HSE06-D3(BJ)//r2SCAN+rVV10 with a ωB97M-V cluster correction gives the reaction SiH4(g) → SiH3* + H* (dissociative adsorption) at the two atoms of one dimer (bare Si and bare Si) on otherwise Br-covered Si(001)-2×1 (2.36 nm² cell) (remark: not checked against measurements) an adsorption energy before reaction (negative if bound) of -0.64 eV and a reaction energy relative to the separated reactants of -2.42 eV.
rev-vdW-DF2//r2SCAN+rVV10 gives the reaction O-H* + SiPh(OMe)3 → O-Si(OMe)3* + C6H6 (first ligand exchange) on low-cristobalite SiO2(101) with 4.9 single silanol groups per square nanometre (1.63 nm² cell) (remark: not checked against measurements) an adsorption energy before reaction (negative if bound) of -1.02 eV, an overall reaction energy, from separated reactants to separated products of -1.87 eV, a ΔE_rxn from the separated reactants to the adsorbed products, prior to desorption of -1.99 eV and a desorption energy E_des (gaseous product) of 0.12 eV.